{"formula": "monoclinic BaSr₂Mn₂Si₄O₁₄", "sg": "C2", "xc": "r2SCAN", "K0 [GPa]": 107}
{"formula": "rhombohedral Ti₂Al₄C₅", "sg": "R-3m", "xc": "r2SCAN", "K0 [GPa]": 200}
{"formula": "cubic Sc₃GaC", "sg": "Pm-3m", "xc": "r2SCAN", "K0 [GPa]": 108}
{"formula": "rhombohedral Sb₄SeS₂", "sg": "R-3m", "xc": "r2SCAN+D4", "K0 [GPa]": 34}
{"formula": "TiMnAs2", "sg": "P-3m1", "xc": "r2SCAN", "K0 [GPa]": 90}
{"formula": "hexagonal Nd₂ZnSi₃", "sg": "P6/mmm", "xc": "r2SCAN", "K0 [GPa]": 93}
{"formula": "triclinic Ba₃Sb₂O₆", "sg": "P-1", "xc": "r2SCAN", "K0 [GPa]": 45}
{"formula": "Bi2InS4", "sg": "R-3m", "xc": "r2SCAN+rVV10", "K0 [GPa]": 36}
{"formula": "orthorhombic SrPtZn", "sg": "Pnma", "xc": "LDA", "K0 [GPa]": 85}
{"formula": "rhombohedral Zr₅Al₂C₃", "sg": "R-3m", "xc": "r2SCAN", "K0 [GPa]": 142}
{"formula": "rhombohedral Ge₂Se₃", "sg": "R-3m", "xc": "r2SCAN+D4", "K0 [GPa]": 37}
{"formula": "GaSiO3", "sg": "P-31m", "xc": "r2SCAN", "K0 [GPa]": 159}